{"formula": "HgSnS₂", "sg": "R3m, no. 160", "xc": "r²SCAN", "volume [Å³/atom]": 26.6}
{"formula": "SnGeBi₂Se₅", "sg": "R3m, no. 160", "xc": "rVV10", "elastic constant C44 [GPa]": 7.62, "Poisson's ratio (Hill average)": 0.341}